First-principles data

Calculations on PtScSi (space group Pnma) with r²SCAN yield a spin polarisation of the current, negative for the minority spin of 0.0 %, a lowest plasma frequency of any direction of 3.02 eV, a highest plasma frequency of any direction of 5.10 eV, a resistivity times mean free path of 17.8 10⁻¹⁶ Ω m², a resistivity times mean free path, along the best axis of 10.1 10⁻¹⁶ Ω m² and a resistivity times mean free path, along the worst axis of 32.7 10⁻¹⁶ Ω m².